1. C6N4S2Cl2 [P21/c]: r2SCAN+rVV10 D$_{calc}$ 2.09 g/cc, decomposition energy (negative if stable) 257 meV per atom, E$_{coh}$ per atom 5.13 eV per atom
2. alpha-NbO2 [I41/a]: r2SCAN+rVV10 D$_{calc}$ 5.92 g/cc, decomposition energy (negative if stable) -37 meV per atom, E$_{coh}$ per atom 6.99 eV per atom; vs lab value: density = 5.9 g/cm³ (single crystal, 293 K), cohesive energy = 6.9272 eV per atom (tetragonal, 0 K)
3. Cd$_{4}$MgO$_{5}$ [I$\bar{4}$]: DFT (r2SCAN) D$_{calc}$ 6.03 g/cc, decomposition energy (negative if stable) 100 meV per atom, E$_{coh}$ per atom 3.51 eV per atom
4. wurtzite-stannite Cu2ZnGeS4 [Pmn21]: DFT (r2SCAN) D$_{calc}$ 4.40 g/cc, decomposition energy (negative if stable) 6 meV per atom, E$_{coh}$ per atom 3.67 eV per atom; vs lab value: density = 4.35 g/cm³ (orthorhombic)
5. IrFeLaSi$_{2}$ [I$\bar{4}$m2]: DFT (r2SCAN) D$_{calc}$ 8.53 g/cc, decomposition energy (negative if stable) 31 meV per atom, E$_{coh}$ per atom 5.81 eV per atom, electronic DOS g(E$_{F}$) 0.59 per eV per atom
6. Pb$_{3}$SrO$_{4}$ [P$\bar{6}$2c]: DFT (r2SCAN) D$_{calc}$ 8.15 g/cc, decomposition energy (negative if stable) 46 meV per atom, E$_{coh}$ per atom 4.33 eV per atom
7. BiLa [Fm$\bar{3}$m]: r2SCAN+rVV10 D$_{calc}$ 7.94 g/cc, E$_{coh}$ per atom 4.69 eV per atom, electronic DOS g(E$_{F}$) 0.078 per eV per atom
8. ZnAg$_{2}$GeTeS$_{3}$ [P1]: r2SCAN+rVV10 D$_{calc}$ 5.23 g/cc, decomposition energy (negative if stable) 44 meV per atom, E$_{coh}$ per atom 3.36 eV per atom